{"compound": "bare rutile SnO2(110)", "system": "reaction Sn* + NbF5(g) → [1 Nb in Sn's place, with 1 F adsorbed]* + SnF4(g) at a top Sn atom (originally bonded to 5 O), 1.29 nm² cell", "method": "RPBE//r2SCAN+rVV10", "remark": "not checked against measurements; sensitive to the slab's thickness", "reaction energy of the conversion [eV]": 0.69}